Q: What does r2SCAN meta-GGA give for NiRhTi6 in Pm-3, No. 200?
A: The calculated density is 6.115 g/cm^3, the average nearest-neighbor distance is 2.507 Å, the a-axis lattice constant is 4.958 Å and the mean distance d_avg of the 14 nearest atoms from the Ti site is 2.881 Å.

Task: estimate the HSE06+D3 result for Cl4S3SeY4 in Fmm2, No. 42.
Answer: calculated density 3.361 g/cm^3, average nearest-neighbor distance 2.682 Å, a-axis lattice constant 8.005 Å, b-axis lattice constant 10.81 Å, c lattice constant 15.36 Å and mean nearest-neighbour (NN) distance of sulfur for a coordination number of 4 2.731 Å

Q: What does r2SCAN meta-GGA give for Ba3La in P4/mmm?
A: The calculated density is 4.077 g/cm^3, the average nearest-neighbor distance is 4.101 Å, the a-axis lattice constant is 4.690 Å, the c lattice constant is 10.20 Å and the mean distance d_avg of the 8 nearest atoms from the La site is 4.012 Å.

Q: What does r2SCAN meta-GGA give for NbTi3 in I4/mmm, No. 139?
A: The calculated density is 5.604 g/cm^3, the average nearest-neighbor distance is 2.827 Å, the a-axis lattice constant is 3.998 Å, the c lattice constant is 8.769 Å and the mean distance d_avg of the 12 nearest atoms from the Ti site is 2.920 Å.

Q: What does DFT (PBEsol) give for rocksalt tin antimonide in Fm-3m, No. 225?
A: The calculated density is 7.081 g/cm^3, the average nearest-neighbor distance is 3.044 Å, the a-axis lattice constant is 6.087 Å and the mean distance d_avg of the 3 nearest atoms from the Sn site is 3.044 Å.
As measured, SnSb (Fm-3m) has a density of 6.94 g/cm³ (B1) and a = 6.142 Å (cubic B1).

Task: estimate the r2SCAN meta-GGA result for SrMg6Al2 in P4/mmm.
Answer: calculated density 2.177 g/cm^3, average nearest-neighbor distance 2.937 Å, a-axis lattice constant 4.617 Å, c lattice constant 10.28 Å and mean distance d_avg of the 16 nearest atoms from the Sr site 3.631 Å

Q: What does r2SCAN meta-GGA give for AsCuLa in P63/mmc, No. 194?
A: The calculated density is 7.147 g/cm^3, the average nearest-neighbor distance is 2.673 Å, the a-axis lattice constant is 4.150 Å, the c lattice constant is 8.642 Å and the mean distance d_avg of the 3 nearest atoms from the Cu site is 2.396 Å.

Task: estimate the r2SCAN meta-GGA result for Co4Ni in I4/m, No. 87.
Answer: calculated density 9.136 g/cm^3, average nearest-neighbor distance 2.459 Å, a-axis lattice constant 5.511 Å, c lattice constant 3.523 Å and mean nearest-neighbour (NN) distance of cobalt for a coordination number of 12 2.474 Å

Q: What does r2SCAN meta-GGA give for Be2P4SiSn in I-4, No. 82?
A: The calculated density is 3.286 g/cm^3, the average nearest-neighbor distance is 2.230 Å, the a-axis lattice constant is 5.262 Å, the c lattice constant is 10.54 Å and the mean distance d_avg of the 4 nearest atoms from the Sn site is 2.488 Å.

Q: What does r2SCAN meta-GGA give for Pt4Pd6LiZn in I4/mmm?
A: The calculated density is 14.24 g/cm^3, the average nearest-neighbor distance is 2.678 Å, the a-axis lattice constant is 3.927 Å, the c lattice constant is 22.56 Å and the mean distance d_avg of the 12 nearest atoms from the Zn site is 2.655 Å.

Q: What does DFT (PBEsol) give for AlFe2Ge in P4/mmm, No. 123?
A: The calculated density is 7.739 g/cm^3, the average nearest-neighbor distance is 2.451 Å, the mean nearest-neighbour (NN) distance of aluminum for a coordination number of 8 is 2.451 Å and the mean nearest-neighbour (NN) distance of germanium for a coordination number of 8 is 2.451 Å.

Q: What does r2SCAN meta-GGA give for Pb3PtS7Te in R3m, No. 160?
A: The calculated density is 6.020 g/cm^3, the average nearest-neighbor distance is 2.468 Å, the a-axis lattice constant is 7.219 Å, the c lattice constant is 21.43 Å and the mean distance d_avg of the 6 nearest atoms from the Pb site is 3.022 Å.

Task: estimate the HSE06+D3 result for fluorite-type strontium dibromide.
Answer: calculated density 4.102 g/cm^3, average nearest-neighbor distance 3.192 Å, a-axis lattice constant 7.372 Å and mean distance d_avg of the 3 nearest atoms from the Br site 3.192 Å
In experiments on SrBr2 (tetragonal, P4/n), the density is 4.216 g/cm³ (298 K).

Q: What does r2SCAN meta-GGA give for Al3Bi3Cd2Te3Zn in Cm, No. 8?
A: The calculated density is 5.884 g/cm^3, the average nearest-neighbor distance is 2.717 Å, the a-axis lattice constant is 7.804 Å, the b-axis lattice constant is 13.53 Å, the c lattice constant is 7.827 Å and the interaxial angle β in the conventional cell is 109.4 °.

Q: What does r2SCAN meta-GGA give for F8Li6Sr in R-3, No. 148?
A: The calculated density is 2.961 g/cm^3, the average nearest-neighbor distance is 1.904 Å, the a-axis lattice constant is 8.194 Å, the c lattice constant is 8.137 Å and the mean distance d_avg of the 7 nearest atoms from the Li site is 2.284 Å.

Task: estimate the r2SCAN meta-GGA result for Br5ClCsSbZn in P1, No. 1.
Answer: calculated density 3.657 g/cm^3, average nearest-neighbor distance 2.690 Å, a-axis lattice constant 6.905 Å, b-axis lattice constant 6.946 Å, c lattice constant 8.141 Å and mean nearest-neighbour (NN) distance of chlorine for a coordination number of 2 2.568 Å

Task: estimate the DFT (PBEsol) result for AgPt in Pmmn, No. 59.
Answer: calculated density 15.95 g/cm^3, average nearest-neighbor distance 2.744 Å, a-axis lattice constant 2.790 Å, b-axis lattice constant 4.695 Å, c lattice constant 4.816 Å and mean distance d_avg of the 12 nearest atoms from the Pt site 2.836 Å

Task: estimate the r2SCAN meta-GGA result for Co2CrTa2V in C2/m, No. 12.
Answer: calculated density 12.16 g/cm^3, average nearest-neighbor distance 2.507 Å, a-axis lattice constant 8.262 Å, b-axis lattice constant 4.927 Å, c lattice constant 4.698 Å and interaxial angle β in the conventional cell 123.7 °

Task: estimate the r2SCAN meta-GGA result for Ag2GaZn in I-4m2, No. 119.
Answer: calculated density 8.976 g/cm^3, average nearest-neighbor distance 2.841 Å, a-axis lattice constant 4.020 Å, c lattice constant 8.030 Å and mean distance d_avg of the 12 nearest atoms from the Ga site 2.842 Å

Q: What does HSE06+D3 give for AsGaO2S in P4mm, No. 99?
A: The calculated density is 4.969 g/cm^3, the average nearest-neighbor distance is 2.038 Å, the a-axis lattice constant is 3.577 Å, the c lattice constant is 5.452 Å and the mean distance d_avg of the 4 nearest atoms from the As site is 2.120 Å.

Q: What does DFT (PBEsol) give for Na2Zn2GeSn in P-6m2?
A: The calculated density is 4.966 g/cm^3, the average nearest-neighbor distance is 2.787 Å, the a-axis lattice constant is 4.556 Å, the c lattice constant is 6.847 Å and the mean distance d_avg of the 12 nearest atoms from the Na site is 3.139 Å.

Task: estimate the r2SCAN meta-GGA result for Al3InP4 in Cm, No. 8.
Answer: calculated density 3.060 g/cm^3, average nearest-neighbor distance 2.387 Å, a-axis lattice constant 14.62 Å, b-axis lattice constant 3.934 Å, c lattice constant 6.814 Å and interaxial angle β in the conventional cell 117.7 °

Q: What does r2SCAN meta-GGA give for BaSrZn4 in Immm, No. 71?
A: The calculated density is 5.060 g/cm^3, the average nearest-neighbor distance is 2.879 Å, the a-axis lattice constant is 4.563 Å, the b-axis lattice constant is 7.863 Å, the c lattice constant is 8.899 Å and the mean distance d_avg of the 3 nearest atoms from the Zn site is 2.629 Å.

Q: What does HSE06+D3 give for Br5ILi2Te in Cm, No. 8?
A: The calculated density is 4.116 g/cm^3, the average nearest-neighbor distance is 2.673 Å, the a-axis lattice constant is 6.887 Å, the b-axis lattice constant is 11.83 Å, the c lattice constant is 6.622 Å and the interaxial angle β in the conventional cell is 92.75 °.